Simulation summary

With r²SCAN ΔSCF on r²SCAN+rVV10 geometries, we obtain for a surface Al atom (bonded to 3 O; 0.5 Å below the surface's top heavy atom) of clean amorphous Al<sub>2</sub>O<sub>3</sub> surface (remark: one small patch, and a learned potential made the glass) a core-level Al 2p3/2 binding-energy shift (relative to the substrate's own line) of -0.04 eV, an initial-state part of the Al 2p3/2 shift (relative to the substrate's own line) of -0.52 eV and a final-state (screening) part of the Al 2p3/2 shift (relative to the substrate's own line) of 0.48 eV.